Computed values

According to PBE+D3(BJ), a neutral Vac_{Se} center in trigonal MoWS3Se in P3m1, No. 156 (24-atom cell, from the pure elements) has a ΔEf of 2.77 eV.
At the SevenNet-0 (machine-learned potential) level, a neutral Vac_{Cl} center (21-fold site) in orthorhombic BiBa2SbO4Cl2 in Amm2, No. 38 (30-atom cell, from the pure elements) shows a ΔEf of 3.10 eV.
At the PBE level, a neutral H interstitial in TiSb2 in I4/mcm (24-atom cell, Sb-rich) (remark: doubtful: it includes the strain energy of another functional's geometry) shows a ΔEf of 1.05 eV.
According to PBE+D3(BJ), a neutral Ga interstitial in GaAlAs2 in R3m (32-atom cell, from the pure elements) (remark: doubtful: it includes the strain energy of another functional's geometry) has a ΔEf of 2.58 eV.
At the PBE level, a neutral Li interstitial in C in R-3m (36-atom cell, from the pure elements) (remark: doubtful: it includes the strain energy of another functional's geometry) shows a ΔEf of -0.33 eV.
According to LDA, a neutral Vac_{Cd} center in monoclinic CdCaSi2O6 in C2/c, No. 15 (40-atom cell, from the pure elements) (remark: doubtful: it includes the strain energy of another functional's geometry) has a ΔEf of 6.05 eV.
At the PBEsol level, a neutral C interstitial in Au in Fm-3m (27-atom cell, from the pure elements) (remark: doubtful) shows a ΔEf of 4.24 eV.
At the rev-vdW-DF2 level, a neutral Cu_{i} center in trigonal Al2GaPAs2 in P3m1, No. 156 (24-atom cell, from the pure elements) (remark: doubtful: it includes the strain energy of another functional's geometry) shows a ΔEf of 1.91 eV.
According to PBE, a neutral Si-on-Sn antisite in Sn2GeSiO8 in C2 (24-atom cell, from the pure elements) has a ΔEf of -4.32 eV.
According to PBE, a neutral Vac_{O} center (next to 1 Nb and 2 Ti) in tetragonal NbTiO4 in P-421m, No. 113 (24-atom cell, from the pure elements) (remark: doubtful: it includes the strain energy of another functional's geometry) has a ΔEf of 5.57 eV.
At the MACE-MPA-0 (machine-learned potential) level, a neutral Vac_{O} center (4-fold site) in A-type yttrium(III) oxide in P-3m1, No. 164 (30-atom cell, Y-rich) shows a ΔEf of -0.04 eV.
At the PBE level, a neutral Ba interstitial in Ba2ZrSnO6 in P4/mmm (30-atom cell, from the pure elements) shows a ΔEf of 9.79 eV.